Computed values

1. amorphous In-Ga-Zn oxide (In:Ga:Zn = 2:2:1), Zn atom (bonded to 5 O at 1.97 to 2.14 Å), defect-free, quenched sample 1: HSE06 on r2SCAN geometries (remark: such values missed their lab check; a learned potential made the glass) ⁶⁷Zn quadrupole coupling C_Q (eQV_zz/h) 9.1 MHz
2. Mo (bcc) grain boundary (Σ3, twist, (110) plane) with Cl solute, one solute per 0.84 nm² of boundary area: DFT-PBEsol (remark: the same calculation in r2SCAN missed its lab check) min E_seg vs. substitutional solute in bulk Mo (E_seg < 0: segregation favored) -0.51 eV
3. a-In-Ga-O (In:Ga = 1:5) containing an H_i defect, E_F at CBM, ½H2 as reference state, 180-atom structure no. 7: DFT-r2SCAN (remark: a learned potential made the glass; the activation energy is too high, to judge by measurements) formation plus migration energy for long-range diffusion, from the lowest-energy site, charge state +1 0.58 eV
4. In2O3 in the amorphous phase, In atom (bonded to 6 O at 2.10 to 2.40 Å), defect-free quenched configuration #3: LAK on r2SCAN geometries (remark: such values missed their lab check, which had only other elements; a learned potential made the glass) C_Q(¹¹⁵In) -213 MHz
5. WOCl4 adsorbed on Ru(0001), with a quarter layer of O in hcp hollows (2×2), coverage 0.99 per nm², intact: rev-vdW-DF2 (remark: at best metastable, as a reacted form is lower in r2SCAN+rVV10) shortest W(adsorbate)-O(surface) bond length 2.04 Å
6. gas-phase dissociative electron attachment e⁻ + SeH(OMe) → SeH⁻ + OCH3: r2SCAN-D4//ωB97X-D3(BJ) (remark: not checked against measurements) thermodynamic energy threshold E_thr at 0 K -0.16 eV
7. an isolated pair of neutral Te and Re atoms, lowest electronic state found, spin-unrestricted: scalar-relativistic ωB97M-V (remark: unlike r2SCAN's) excess of α over β electrons at an interatomic distance of 0.5 Å 3, excess of α over β electrons at an interatomic distance of 1.8 Å 3, excess of α over β electrons at an interatomic distance of 2 Å 3
8. gaseous CH3CF: ωB97M-V//ωB97X-D3(BJ) (remark: not checked against measurements) adiabatic electron affinity (EA_a) 0.19 eV
9. a-InGaZnO (In:Ga:Zn = 1:1:2), O atom (bonded to 2 In and 2 Zn; 3.05 Å from the defect) at an O vacancy (charge 0; the missing O was bonded to 1 Ga and 3 Zn; nearest metals Ga at 1.4 Å, Zn at 1.7 Å, Zn at 2.0 Å, Zn at 2.2 Å and In at 2.9 Å): DFT-r2SCAN (remark: such values missed their lab check; a learned potential made the glass) C_Q (e²qQ/h) of ¹⁷O 1.93 MHz, electric field gradient asymmetry parameter 0.06
10. alpha-quartz SiO2 (P3221), Zr on Si's site next to a vacancy of Si, charge 0, atom: O with 2 O at 1.44 to 1.48 Å and 1 Zr at 2.47 Å, part of the defect: PBEsol ΔSCF on r2SCAN geometries (remark: such values missed their lab check; less sure, as charge may have moved towards the hole) O 1s core-level binding energy shift from the defect-free crystal 3.66 eV
11. bare monoclinic HfO2(-111) slab, one impact of a neutral 25 eV Ar atom, target at 0 K, bombarded at normal incidence, line of incidence 0.80 Å from O (1.2 Å below the surface) and 1.59 Å from Hf (1.2 Å below), depth zero at the highest host atom, negative on the vacuum side: r2SCAN molecular dynamics (remark: one trajectory, not a mean) kinetic energy of the projectile at t = 36.4 fs 3.02 eV, kinetic energy of the projectile at t = 52.4 fs 1.93 eV, kinetic energy of the projectile at t = 101 fs 3.04 eV, kinetic energy of the projectile at t = 131 fs 3.52 eV, kinetic energy of the projectile at t = 146 fs 3.49 eV, kinetic energy of the projectile at t = 176 fs 3.45 eV
12. NiSi2 (Fm-3m, No. 225), vacancy on the Si sublattice: PBEsol + dilute-defect thermodynamics with r2SCAN vibrations (remark: the same calculation in r2SCAN missed its lab check on diffusion in compounds; which defect holds an off-stoichiometry is unsure) log10 of the equilibrium defect concentration per lattice site at 400 °C in the stoichiometric crystal -6.2, log₁₀ of the thermal-equilibrium defect concentration per lattice site at 400 °C for an 0.2 at.% Ni excess -5.1, log₁₀ of the thermal-equilibrium defect concentration per lattice site at 400 °C for an 0.2 at.% Si excess -7.7
13. 3C-SiC, Hf on the C site, uncharged defect, hafnium relaxed away from the ideal site, effectively an interstitial with an adjacent vacancy: r2SCAN + T-matrix and Boltzmann transport (remark: this method missed its lab check; may not be converged in the phonon mesh) k_L (300 K, defect conc. 1e17 cm⁻³) 500 W/mK, phonon heat conductivity for 1 × 10¹⁸ defects per cubic centimetre at room temperature 466 W/mK, lattice heat conductivity for 1 × 10¹⁹ defects per cubic centimeter at room temperature 328 W/mK, lattice heat conductivity for 1 × 10²⁰ defects per cubic centimetre at room temperature 123 W/mK
14. borophosphosilicate glass with a 3:2:14 molar ratio of boron to phosphorus to silicon (model composition Si28B6P4O75), reaction B-O + HCl → B-Cl + H-O of one molecule with one B-O bond, at a single typical bond 1.36 Å long, where the attacked boron has 3 B–O bonds and the leaving oxygen has 1 O–B and 1 O–Si bonds 137° apart: r2SCAN+rVV10 (remark: this method missed its lab check on reaction energies; the glass is a bond-switching model; the attacked bond doesn't fully break) change in Gibbs free energy on reaction at 1 bar per gaseous species and 25 °C 0.89 eV, change in Gibbs free energy on reaction at 1 bar per gaseous species and 400 °C 1.52 eV, change in Gibbs free energy on reaction at 1 bar per gaseous species and 900 °C 2.32 eV
15. diamond cubic Si, substitutional Ag impurity, most stable configuration of each charge state: DD-r2SCAN (remark: the spin is unsure) lowest principal value of the force dipole tensor at defect charge q = +1, Fermi level at the top of the valence band (positive when it dilates the crystal) -2.4 eV, intermediate principal value of the elastic dipole tensor (positive = expansive) for charge state +1, Fermi level at the VBM 6.0 eV, maximum eigenvalue of the elastic dipole tensor P_ij for q = +1 and E_F = E_VBM (positive = expansive) 6.0 eV
16. a vacancy of Mo in free-standing monolayer MoS2 (2H) under 4% biaxial tension: DFT-HSE06 (remark: may be a broken-symmetry spin state; such sites, shapes and spins missed their lab check) M_tot (spin only, q = +1) 1 Bohr magnetons, M_tot (spin only, q = 0) 2 Bohr magnetons, M_tot (spin only, q = -1) 1 Bohr magnetons, M_tot (spin only, q = -2) 0.0 Bohr magnetons
17. In2O3 (Ia-3) with Mo on 6.25% of the In sites (1.9×10²¹ cm⁻³), periodic array of neutral dopants, site beside 6 O, at the undoped r2SCAN lattice, site symmetry -3, no spin-orbit coupling: DFT-r2SCAN (remark: the same calculation in HSE06 missed its lab check; another form is close in energy, and other methods may prefer it; dopant states pin the Fermi level, so the carrier count is an estimate) ΔE_BM (pristine host, rigid-band model, equal electron density) 0.539 eV, rigid-band electron optical effective mass of the undoped host at equal carrier density 0.281 mₑ, unscreened intraband plasma energy ħω_p of the dopant-free host with the Fermi level rigidly shifted to the same electron density 1.01 eV
18. gas-phase dissociation MoO2(NMe2)2⁻ → MoO(NMe2)2 + O⁻: ωB97M-V//ωB97X-D3(BJ) (remark: not checked against measurements) dissociation energy (T = 0 K) 6.11 eV
19. wurtzite GaN co-doped with Zn (25% of cation sites) and Nb (12.5% of cation sites), fully relaxed, single Ga30Zn12Nb6N48 SQS: r2SCAN+rVV10 effective coordination number of N 3.9, average length of bonds to N 1.966 Å
20. a free-standing (-111) film of 5 cation layers cut from monoclinic (P21/c) ZrO2, with 2 × (O replaced by 2 F) on each face per 44 Å² cell: LDA on r2SCAN+rVV10 geometries (remark: not checked against measurements) specific surface energy (mean of both faces, relative to the crystal and free HF and H2O at 0 K) -0.3 J/m², relative energy ΔE with the bulk m-phase (P21/c) and isolated HF and H2O at 0 K as reference states -70.4 meV per cation, formation energy of the F-substituted slab from the clean slab and HF with loss of H2O, per O replaced by 2 F (negative if favourable) -2.144 eV, abs(E_vac(top face) − E_vac(bottom face)) 0.72 eV
21. wurtzite AlN co-doped with Mg (8.33% of cation sites) and Si (8.33% of cation sites), film orientation (0001), -3% biaxial strain, single quasi-random Al40Mg4Si4N48 supercell, mono-domain: r2SCAN+rVV10 (remark: not checked against measurements) piezoelectric tensor component e33 0.98 C/m², piezoelectric tensor component e31 -0.77 C/m², piezoelectric tensor component e15 -0.54 C/m², effective e31 of a clamped film -1.01 C/m²
22. elementary step TiBr4* → TiBr3* + Br* at the N/Ti-terminated (100) surface of TiN: harmonic transition-state theory on optB88-vdW//rev-vdW-DF2 (remark: the same calculation in rev-vdW-DF2 missed its lab check on barriers) lg(k_fwd/s⁻¹) at 200 °C 2.9, lg(k_fwd/s⁻¹) at 300 °C 4.7, lg(k_fwd/s⁻¹) at 400 °C 5.9, log10 of the reverse reaction rate per site in s⁻¹ at unit coverages and 300 °C 9.8, log10 of the reaction probability per incident gas molecule at 300 °C 0.0
23. cubic BAs (F-43m, No. 216), vacancy on the B sublattice, most stable configuration of each charge state: DFT-r2SCAN (remark: not checked against measurements) relaxation volume at charge -2, Fermi level at the top of the valence band -1.6 Å3, Ω_rel for q = -2 with E_F at the conduction-band minimum 0.6 Å3, min. slope of formation energy vs. (001) biaxial tensile strain across orientational variants of the defect, q = -2, E_F = VBM 4 meV/%, biaxial strain coefficient of the defect formation energy ((001) plane, tensile positive), highest value over all orientations, charge state -2, Fermi energy at the valence-band edge 59 meV/%, strain derivative of the defect formation energy for uniaxial stress along [110] (tensile strain positive), charge state -2, E_F at the VBM, minimum over defect orientations 2 meV/%, formation energy change per unit tensile strain under [110] uniaxial stress, highest value over orientations, q = -2, E_F at the valence band maximum 29 meV/%
24. NiAl (Pm-3m, No. 221), interstitial N atom: r2SCAN + defect scattering theory (remark: not checked against measurements) dilute-limit defect resistivity per at.% 12.7 μΩ cm per at.%